Task: estimate the PET-OMAD-S+D3(BJ) (machine-learned potential) result for As₄Cd₂SbV (#25).
Answer: wavenumber of the lowest-lying optical phonon at the Brillouin zone centre (negative if imaginary) -35.18 cm⁻¹

Q: What does MS2 give for AlCTa₂ MAX phase (#194)?
A: The N(E) within ~0.2 eV of E_F is 0.334 states/eV per atom.